Compound	Case	Theory	Remark	Result
IrCl adsorbed on Al/Ir-terminated IrAl(110) precovered with 4.9 I per nm²	1.02 nm² cell	optB88-vdW//rev-vdW-DF2	the same calculation in rev-vdW-DF2 missed its lab check on clean surfaces	formation energy relative to Ir(s), HCl(g) and H2(g) -0.11 eV; change in adsorbate binding energy from the clean surface (positive = weakened, negative = strengthened) -0.07 eV
interstitial O in amorphous In-Zn-O with an In/Zn atomic ratio of 2/1	at a site where it rests at charge 0 as a peroxide ion, with O bonded to Zn at 2.02 Å, In at 2.31 Å, and O bonded to In at 2.12 Å, Zn at 2.15 Å, Zn at 2.16 Å, Fermi level at the conduction band minimum, against ½O2	r²SCAN	a learned potential made the glass; not checked against measurements, and a related check on crystals missed; one site in one model; includes a lasting rearrangement of the glass	E^f (q = -2) -0.04 eV
[CH3][N]1[Si]2[N]([CH3])[C]12[CH3] adsorbed on Ni/Si-terminated NiSi(010) (axes b < a < c)	-	r2SCAN+rVV10//rev-vdW-DF2	the same calculation in rev-vdW-DF2 missed its lab check	reaction energy of formation from gaseous CH4, NH3, SiH4 and H2 3.07 eV
CH3CHOH(ads) on CH2CHCH2-precovered Rh(111) with a CH2CHCH2 areal density of 3.0 × 10^14 cm⁻²	1.01 nm² cell	rev-vdW-DF2	this method missed its lab check on clean surfaces	formation energy referenced to gas-phase CH4, H2O and H2 1.73 eV; change in adsorbate binding energy from the clean surface (positive = weakened, negative = strengthened) 0.44 eV
SiF2CH3 adsorbed on CoSi2(110) exposing both Co and Si atoms	-	RPBE//rev-vdW-DF2	the same calculation in rev-vdW-DF2 missed its lab check	reaction energy of formation from gaseous CH4, SiH4, HF and H2 -2.20 eV
O_i near the SiO2/Si3N4 interface	5.8 Å into the amorphous SiO2 from interface 1, bonded to 1 O + 1 Si at charge 0, bonded to 2 Si at charge -2, Fermi level at the VBM of amorphous Si3N4, against O2 molecules	HSE06	one site in one model; its depth differs with its charge; not checked against measurements	defect formation energy E_f for q = -1 3.01 eV
atomically adsorbed hydrogen on N(CH3)2-covered NbSi2(10-12) (Si-terminated, initial N(CH3)2 coverage 3.9/nm²)	1.53 nm² cell	rev-vdW-DF2	this method missed its lab check on clean surfaces	E_f [reference species: H2(g)] -0.41 eV; change in adsorbate binding energy from the clean surface (positive = weakened, negative = strengthened) 0.04 eV
V_N near the Si3N4/GaN interface on the polar faces of GaN	0.8 Å into the GaN from interface 2, the N face, (000-1), of GaN against Si3N4, at a site bonded to 3 Ga + 1 Si, Fermi level at the VBM of GaN, against N2 molecules	HISS	one site in one model; not checked against measurements	defect formation energy E_f for q = +1 1.72 eV; defect formation energy E_f for q = 0 4.84 eV
an O vacancy near the interface of Al2SiO5 on GaN(0001)	3.0 Å into the amorphous Al2SiO5 from interface 1, the Ga face, (0001), of GaN against Al2SiO5, at a site bonded to 1 Al + 1 Si, Fermi level at the VBM of GaN, against O2 molecules	HSE06	one site in one model; includes a wider rearrangement of the stack; not converged with the cell's size; a lower structure may be missing; not checked against measurements	defect formation energy E_f for q = +2 1.05 eV
vacant O site near the amorphous SiO2/monolayer MoS2 interface	3.5 Å into the amorphous SiO2 from interface 2, at a site bonded to 2 Si, Fermi level at the VBM of monolayer MoS2, against O2 molecules	HSE06+D3(BJ)	one site in one model; includes a wider rearrangement of the stack; not converged with the cell's size; not checked against measurements	defect formation energy E_f for q = +2 5.23 eV; defect formation energy E_f for q = +1 5.93 eV
self-trapped holes (a peroxide at charge +2) in amorphous Ga-Zn oxide (Ga:Zn = 5:1)	mean over sites at the top of the valence band, Fermi level at the conduction band minimum, against the perfect film	r²SCAN	a learned potential made the glass; not checked against measurements, and a related check on crystals missed	E^f (q = +2) 4.62 eV
Ga on As's site near the interface of Al2O3 on As-terminated GaAs(001)	6.5 Å into the GaAs from interface 2, the lower As-terminated (001) face of GaAs against Al2O3, at a site bonded to 4 Ga, Fermi level at the VBM of GaAs, against α-Ga and grey As	r²SCAN	one site in one model; not checked against measurements	defect formation energy E_f for q = -1 2.48 eV; defect formation energy E_f for q = -2 3.06 eV